Within r2SCAN, La2Ir2Ge in C2/c is found to have a N(E_F) of 0.58 per eV per atom. Within r2SCAN, orthorhombic Zr6FeCo in No. 38 is found to have a N(E_F) of 0.84 per eV per atom. hexagonal Y4GaC2S in No. 187 was studied in r2SCAN, where its N(E_F) equals 0.54 per eV per atom. La5CrPb3 in P-62m was studied in r2SCAN, where its N(E_F) equals 0.72 per eV per atom. rhombohedral Ce2Ir3Be in No. 166 was studied in r2SCAN, where its N(E_F) equals 0.84 per eV per atom. ScAg3Au in Cm was studied in r2SCAN, where its N(E_F) equals 0.33 per eV per atom. tetragonal SrPtGe2Si in No. 107 was studied in r2SCAN, where its N(E_F) equals 0.31 per eV per atom. cubic VIr7 in No. 225 was studied in r2SCAN, where its N(E_F) equals 0.66 per eV per atom. Within r2SCAN, monoclinic Ba3Pd4P4 in No. 12 is found to have a N(E_F) of 0.51 per eV per atom. Within r2SCAN, monoclinic Zr3NiPd3As4 in No. 6 is found to have a N(E_F) of 0.12 per eV per atom. orthorhombic DyNiC2 in No. 38 was studied in r2SCAN, where its N(E_F) equals 0.27 per eV per atom. monoclinic FeCu2Zn8 in No. 12 was studied in r2SCAN, where its N(E_F) equals 0.25 per eV per atom. Within r2SCAN, Zn5Ga in Amm2 is found to have a N(E_F) of 0.24 per eV per atom. Within r2SCAN, tetragonal W2Ru3Ga in No. 123 is found to have a N(E_F) of 0.73 per eV per atom. Within r2SCAN, orthorhombic HfTaP in No. 62 is found to have a N(E_F) of 0.45 per eV per atom. hexagonal Hf3Ta2Ge3 in No. 193 was studied in r2SCAN, where its N(E_F) equals 0.51 per eV per atom. orthorhombic Sc2Zn3Ga4 in No. 64 was studied in r2SCAN, where its N(E_F) equals 0.35 per eV per atom. Within r2SCAN, orthorhombic ScPdAl4 in No. 63 is found to have a N(E_F) of 0.28 per eV per atom. tetragonal LaPt3Ge in No. 107 was studied in r2SCAN, where its N(E_F) equals 0.52 per eV per atom. orthorhombic MgAu3Zn2 in No. 65 was studied in r2SCAN, where its N(E_F) equals 0.23 per eV per atom. Within r2SCAN, SrAu12Al6 in R-3m is found to have a N(E_F) of 0.27 per eV per atom. hexagonal Ti4SnN2Se in No. 187 was studied in r2SCAN, where its N(E_F) equals 0.52 per eV per atom. hexagonal Ni2In was studied in r2SCAN, where its N(E_F) equals 0.49 per eV per atom. Within r2SCAN, hexagonal Zr9Mo4Fe in No. 194 is found to have a N(E_F) of 0.94 per eV per atom.